Calculated properties

ferroelectric LiTaO3 (R3c, No. 161), F substitutional on O (F_O) | hybrid DFT (HSE06) (remark: this method missed its lab check on levels) | emission width at 300 K (hole capture at charge 0) 0.66 eV
4H-SiC, W substitutional on Si (W_Si), on the 2a site with 4 C neighbours at a mean 1.88 Å | DD-RSH-CAM | emission width at 300 K (hole capture at charge 0) 0.43 eV
B-Ta2O5, Pd at an interstitial site (Pd_i) | hybrid DFT (HSE06) (remark: a lower state may be missing; this method missed its lab check on levels) | emission width at 300 K (hole capture at charge +1) 0.73 eV
ZnTe (F-43m, No. 216), Ru at an interstitial site (Ru_i) | hybrid DFT (HSE06) (remark: a lower state may be missing; this method missed its lab check on levels) | emission width at 300 K (electron capture at charge +1) 0.32 eV
ordered InAs0.25P0.75 (P-43m, No. 215), Ti at an interstitial site (Ti_i), an ordered alloy | DD-RSH-CAM (remark: a lower state may be missing; this method missed its lab check on levels) | emission width at 300 K (electron capture at charge +3) 0.23 eV
rutile SnO2, vanadium substitutional on Sn | hybrid DFT (HSE06) (remark: this method missed its lab check on levels) | emission width at 300 K (electron capture at charge +1) 0.63 eV
ordered Ga0.125Al0.875N (Cm, No. 8), B substitutional on N (B_N), an ordered alloy, on the 4b site with 3 Al + 1 Ga neighbours at a mean 1.90 Å | hybrid DFT (HSE06) | emission width at 300 K (hole capture at charge -1) 0.57 eV
hafnon (HfSiO4), Ti substitutional on Hf (Ti_Hf) | DD-RSH-CAM (remark: this method missed its lab check on levels) | emission width at 300 K (electron capture at charge 0) 0.79 eV
C (Fd-3m, No. 227), substitutional Li impurity (Li_C) | hybrid DFT (HSE06) | emission width at 300 K (electron capture at charge 0) 0.35 eV
ζ-Nb2O5, F substitutional on O (F_O), on the 8f site with 2 Nb neighbours at a mean 1.94 Å | DD-RSH-CAM (remark: this method missed its lab check on levels) | emission width at 300 K (hole capture at charge 0) 0.73 eV
ZnInGaO4 (R3m), Ti on Zn's site | DD-RSH-CAM (remark: this method missed its lab check on levels) | emission width at 300 K (hole capture at charge +1) 0.79 eV
Al7BN8 (Cm), C on N's site, an ordered alloy, on the 2a site with 1 B + 3 Al neighbours at a mean 1.83 Å | DD-RSH-CAM (remark: a charge may not be stable; this method missed its lab check on levels) | emission width at 300 K (electron capture at charge 0) 0.73 eV